{"formula": "orthorhombic intermetallic V3IrRh", "sg": "Cmmm, #65", "xc": "vdW-DF", "remark": "doubtful: it includes the strain energy of another functional's geometry", "alloy formation enthalpy from the I4/mmm parent compounds V3Rh2 and V3Ir2 [meV per atom]": -2.342}